CaRu2P2 (I4/mmm), with the lattice vectors of CaNi2P2 by DFT (PBEsol) → mean distance to the nearest neighbour 2.400 Å, mean distance from the Ru site to its 4 nearest neighbours 2.261 Å